Simulation summary

## InLiRb$_{4}$Sn$_{3}$ (space group Cc, No. 9)
DFT-r2SCAN results
magnetic moment per atom: 0.00 Bohr magnetons per atom

## HfMgSe$_{3}$ (space group R$\bar{3}$, No. 148)
r2SCAN+rVV10 results
magnetic moment per atom: 0.00 Bohr magnetons per atom

## Li2FeP4O12 (space group Pnna)
DFT-HSE06 results
remark: the magnetic order is undecided
magnetic moment per atom: 0.00 Bohr magnetons per atom

## BiPtSbY$_{2}$ (space group P$\bar{6}$m2, No. 187)
r2SCAN+D4 results
magnetic moment per atom: 0.00 Bohr magnetons per atom

## BaO$_{9}$S$_{3}$ (space group C2, No. 5)
DFT-HSE06 results
magnetic moment per atom: 0.00 Bohr magnetons per atom

## Sr2NiGa5Si (space group Amm2)
DFT-r2SCAN results
magnetic moment per atom: 0.00 Bohr magnetons per atom

## I$_{6}$Na$_{2}$Se (space group Fddd, No. 70)
r2SCAN+rVV10 results
magnetic moment per atom: 0.00 Bohr magnetons per atom

## ZnScO2 (space group P21/c)
DFT-r2SCAN results
magnetic moment per atom: 0.00 Bohr magnetons per atom

## Ca$_{2}$Fe$_{6}$O$_{11}$ (space group R$\bar{3}$m, No. 166)
DFT-HSE06 results
magnetic moment per atom: 0.00 Bohr magnetons per atom

## FeO$_{6}$Sc$_{3}$ (space group Ibca, No. 73)
r2SCAN+U results
magnetic moment per atom: 0.00 Bohr magnetons per atom

## LaSc3Si3 (space group Cmcm)
DFT-r2SCAN results
magnetic moment per atom: 0.00 Bohr magnetons per atom

## Au$_{3}$NaSn$_{4}$ (space group P6$_{3}$mc, No. 186)
DFT-r2SCAN results
magnetic moment per atom: 0.00 Bohr magnetons per atom

## SnSr (space group Cmcm, No. 63)
DFT-r2SCAN results
magnetic moment per atom: 0.00 Bohr magnetons per atom

## MoNi3As3 (space group Pmmn)
r2SCAN+rVV10 results
remark: the magnetic order is undecided
magnetic moment per atom: 0.00 Bohr magnetons per atom

## Nb2SeS2 (space group P21/c)
r2SCAN+rVV10 results
magnetic moment per atom: 0.00 Bohr magnetons per atom

## Mn$_{2}$Nb (space group Fd$\bar{3}$m, No. 227)
r2SCAN+rVV10 results
magnetic moment per atom: 0.00 Bohr magnetons per atom

## Co$_{3}$N$_{5}$W (space group P31m, No. 157)
DFT-r2SCAN results
magnetic moment per atom: 0.00 Bohr magnetons per atom

## Ba2NiGe2P5 (space group P4/nmm)
DFT-r2SCAN results
magnetic moment per atom: 0.00 Bohr magnetons per atom

## CoO$_{6}$Pd$_{2}$Zr (space group C2/c, No. 15)
r2SCAN+U results
magnetic moment per atom: 0.00 Bohr magnetons per atom

## Be$_{3}$N$_{4}$W (space group Pmn2$_{1}$, No. 31)
DFT-r2SCAN results
magnetic moment per atom: 0.00 Bohr magnetons per atom

## AuTaTe$_{5}$W (space group C2/m, No. 12)
r2SCAN+rVV10 results
magnetic moment per atom: 0.00 Bohr magnetons per atom

## Se$_{4}$TeTi$_{2}$V (space group P6$_{3}$/mmc, No. 194)
r2SCAN+rVV10 results
magnetic moment per atom: 0.00 Bohr magnetons per atom

## B$_{2}$O$_{2}$S (space group P1, No. 1)
DFT-r2SCAN results
magnetic moment per atom: 0.00 Bohr magnetons per atom

## VSb2 (space group I4/mcm)
DFT-r2SCAN results
magnetic moment per atom: 0.00 Bohr magnetons per atom